Formula	Space group	Functional	Remark	Mixing enthalpy with respect to P4/mmm Cs2PbCdCl6 and P4/mmm Cs2PbCdBr6 [meV atom⁻¹]
Cs2PbCdBr3Cl3	No. 65	DFT (PBE)	doubtful: the cell and its end members may not have kept one structure	13.08
Cs2PbCdBr5Cl	No. 123	PET-OMat-S (machine-learned potential)	doubtful: the cell and its end members may not have kept one structure	12.71